Calculated properties

vdW-DF2 run on BuSH adsorbed on bare RuO2(110), coverage 0.85 per nm², intact (remark: the same calculation in r2SCAN+rVV10 missed its lab check; at best metastable, as a reacted form is lower in r2SCAN+rVV10) finished: adsorption energy (negative if bound) = -1.75 eV
optB88-vdW//rev-vdW-DF2 run on SiH2Br2/TaSi2(10-12) (Si-terminated) (remark: the same calculation in rev-vdW-DF2 missed its lab check; some starts fell apart, so it may be short-lived) finished: adsorption energy (negative if bound) = -0.83 eV, formation energy (against HBr(g), SiH4(g) and H2(g)) = -2.40 eV
vdW-DF2 run on Si(nPr)(OMe)3 adsorbed on W(110), with half a layer of O in threefold hollows (2×1), coverage 0.59 per nm², intact (remark: not checked against measurements) finished: adsorption energy (negative if bound) = -1.07 eV
ωB97M-V//r2SCAN+rVV10 run on Cr(acac)3 adsorbed on α-cristobalite SiO2(101) with 4.9 single silanols per nm², coverage 0.61 per nm², intact (remark: the same calculation in r2SCAN+rVV10 missed its lab check) finished: adsorption energy (negative if bound) = -1.53 eV
RPA+rSE@PBEsol//r2SCAN+rVV10 run on AlMe2Cl adsorbed on hydroxylated anatase TiO2(001), with 4.7 terminal OH per nm², coverage 0.78 per nm², intact (remark: not checked against measurements; the real surface's reconstruction is left out; counts from the monomer, though the vapour can be largely dimers; at best metastable, as a reacted form is lower in r2SCAN+rVV10) finished: adsorption energy (negative if bound) = -1.63 eV
optB88-vdW//rev-vdW-DF2 run on SiF3I adsorbed on C49 TiSi2(021) with Si termination (a < c < b setting) (remark: the same calculation in rev-vdW-DF2 missed its lab check) finished: adsorption energy (negative if bound) = -0.40 eV, formation energy (against HF(g), SiH4(g), HI(g) and H2(g)) = -5.00 eV
r2SCAN+rVV10 run on N2O adsorbed on bare Cu(111), coverage 1.14 per nm², intact (remark: this method missed its lab check; at best metastable, as a reacted form is lower in r2SCAN+rVV10) finished: adsorption energy (negative if bound) = -0.23 eV
rev-vdW-DF2 run on TiCl4 adsorbed on the bare (111) facet of Ni, coverage 1.20 per nm², intact (remark: the same calculation in r2SCAN+rVV10 missed its lab check; at best metastable, as a reacted form is lower in r2SCAN+rVV10) finished: adsorption energy (negative if bound) = -2.05 eV
r2SCAN+rVV10 run on RuCpEt(CO)2 adsorbed on TiN(111), with a full layer of O in the places of the next N, coverage 1.08 per nm², intact (remark: not checked against measurements; an idealized termination) finished: adsorption energy (negative if bound) = -0.65 eV
ωB97M-V//r2SCAN+rVV10 run on hydroxylated β-Ga2O3(010) (5.8 terminal + 5.8 bridging OH per nm²) with adsorbed HCl, coverage 0.73 per nm², intact (remark: not checked against measurements; at best metastable, as a reacted form is lower in r2SCAN+rVV10) finished: adsorption energy (negative if bound) = -0.41 eV
rev-vdW-DF2 run on Al(N(CH3)2)Cl2 adsorbate on Al3Sc(111) with mixed Al/Sc termination (remark: this method missed its lab check) finished: adsorption energy (negative if bound) = -2.03 eV, formation energy (against Al(s), CH4(g), NH3(g), HCl(g) and H2(g)) = -2.57 eV
optB88-vdW//rev-vdW-DF2 run on MoH2Cp2 adsorbed on Mo(110) (remark: the same calculation in rev-vdW-DF2 missed its lab check; some starts fell apart, so it may be short-lived) finished: adsorption energy (negative if bound) = -2.84 eV, formation energy (against Mo(s), CH4(g) and H2(g)) = 8.94 eV
vdW-DF2 run on Ru(EtCp)2 adsorbed on bare Rh(111), coverage 1.01 per nm², intact (remark: the same calculation in r2SCAN+rVV10 missed its lab check; partly dissociated, with a bond stretched by over 18%) finished: adsorption energy (negative if bound) = -0.89 eV
r2SCAN+rVV10 run on SiCl4 on Si(111) whose top Si atoms each carry one CH3, coverage 0.87 per nm², intact (remark: not checked against measurements) finished: adsorption energy (negative if bound) = -0.32 eV
RPBE//rev-vdW-DF2 run on Hdmap adsorbed on Ni/Si-terminated NiSi(111), Hdmap: 1-dimethylamino-2-propanol (remark: the same calculation in rev-vdW-DF2 missed its lab check) finished: adsorption energy (negative if bound) = -0.03 eV, formation energy (against CH4(g), H2O(g), NH3(g) and H2(g)) = 5.61 eV
RPBE-D3//r2SCAN+rVV10 run on atomic F adsorbed on AlN(10-10), with one F on each top Al and one H on each top N, coverage 1.08 per nm² (remark: not checked against measurements; a bond of the surface opens) finished: adsorption energy (negative if bound) = -1.52 eV, adsorption energy (against half a free F2 molecule) = -0.54 eV
rev-vdW-DF2 run on CO adsorbed on Co/Si-terminated CoSi(100) precovered with 13.7 Si per nm², 1.17 nm² cell (remark: this method missed its lab check on clean surfaces; an adsorbed state may be short-lived) finished: adsorption energy (negative if bound) = -0.50 eV, change in adsorption energy from the clean surface (positive if weaker) = 1.59 eV
RPBE-D3//r2SCAN+rVV10 run on SiH3(NiPr2) adsorbed on fluorinated α-Al2O3(0001), with 15.3 bridging F per nm², coverage 0.73 per nm², intact (remark: not checked against measurements) finished: adsorption energy (negative if bound) = -0.46 eV
r2SCAN+rVV10 run on atomic F adsorbed on bare α-MoO3(010), coverage 0.77 per nm² (remark: not checked against measurements) finished: adsorption energy (negative if bound) = -0.88 eV, adsorption energy (against half a free F2 molecule) = -0.02 eV
RPBE-D3//r2SCAN+rVV10 run on SiMe3Cl adsorbed on hydroxylated hexagonal La2O3(0001), with 10.0 OH per nm², coverage 0.83 per nm², intact (remark: not checked against measurements; one of several forms of this termination; the surface is metastable, as it has a lower form; at best metastable, as a reacted form is lower in r2SCAN+rVV10) finished: adsorption energy (negative if bound) = -0.68 eV
optB88-vdW//rev-vdW-DF2 run on CF2O/Co(0001) (remark: the same calculation in rev-vdW-DF2 missed its lab check) finished: adsorption energy (negative if bound) = -0.56 eV, formation energy (against H2O(g), CH4(g), HF(g) and H2(g)) = 2.12 eV
RPBE-D3//r2SCAN+rVV10 run on SiMe3(OMe) adsorbed on bare Cu2O(111), coverage 0.81 per nm², intact (remark: not checked against measurements) finished: adsorption energy (negative if bound) = -1.27 eV
rev-vdW-DF2 run on adsorbed H2O on a ruthenium (0001) surface already covered with 1.3 ethylbenzene molecules per square nanometer, 1.59 nm² cell, PhEt: ethylbenzene (remark: this method missed its lab check on clean surfaces) finished: adsorption energy (negative if bound) = -0.54 eV
ωB97M-V//r2SCAN+rVV10 run on H2O on the fully Si–H terminated 4H-SiC(0001) surface, coverage 1.02 per nm², intact (remark: not checked against measurements) finished: adsorption energy (negative if bound) = -0.10 eV
rev-vdW-DF2 run on ethanethiol on the clean Ta(110) surface, coverage 0.81 per nm², intact (remark: the same calculation in r2SCAN+rVV10 missed its lab check; at best metastable, as a reacted form is lower in r2SCAN+rVV10) finished: adsorption energy (negative if bound) = -1.67 eV
optB88-vdW//rev-vdW-DF2 run on Al(CH3CH(CH2)CH3)2(Me-AMD) adsorbed on the Al/Rh-terminated RhAl(110) surface, Me-amd: N,N'-dimethylacetamidinate (remark: the same calculation in rev-vdW-DF2 missed its lab check) finished: adsorption energy (negative if bound) = -2.09 eV, formation energy (against Al(s), CH4(g), NH3(g) and H2(g)) = 6.00 eV
r2SCAN+rVV10 run on AlH3(NMe3) adsorbed on Ir(111), with a quarter layer of O in fcc hollows (2×2), coverage 0.98 per nm², intact (remark: not checked against measurements; at best metastable, as a reacted form is lower in r2SCAN+rVV10) finished: adsorption energy (negative if bound) = -0.59 eV
RPBE-D3//r2SCAN+rVV10 run on SiMe3(NMe2) adsorbed on bare In0.5Ga0.5As(110), coverage 0.69 per nm², intact (remark: the same calculation in r2SCAN+rVV10 missed its lab check; the alloy is an ordered stand-in) finished: adsorption energy (negative if bound) = -0.86 eV
HSE06-D3//r2SCAN+rVV10 run on CoCp2 adsorbed on a free monolayer of MoS2, with one top S in 16 missing, coverage 0.72 per nm², intact (remark: not checked against measurements; the gap nearly closes, so it's sensitive to the cell and method) finished: adsorption energy (negative if bound) = -1.30 eV
RPBE//rev-vdW-DF2 run on TaBr5 adsorbed on the Al-terminated Al3Ta(110) surface pre-covered by 7.2 Br nm⁻², 1.4 nm² cell (remark: the same calculation in rev-vdW-DF2 missed its lab check on clean surfaces; the surface itself rearranges; may include a further rebuilding of the surface) finished: adsorption energy (negative if bound) = 0.32 eV
r2SCAN+rVV10//rev-vdW-DF2 run on SiH2F2* on the Si-terminated hexagonal MoSi2(10-11) surface (remark: the same calculation in rev-vdW-DF2 missed its lab check) finished: adsorption energy (negative if bound) = -0.26 eV, formation energy (against HF(g), SiH4(g) and H2(g)) = -2.87 eV
rev-vdW-DF2//r2SCAN+rVV10 run on ClF3 on a fluorinated monoclinic HfO2(001) slab with 7.6 F in bridging sites per nm², coverage 0.95 per nm², intact (remark: not checked against measurements; one of several forms of this termination; the surface is metastable, as it has a lower form; at best metastable, as a reacted form is lower in r2SCAN+rVV10) finished: adsorption energy (negative if bound) = -0.66 eV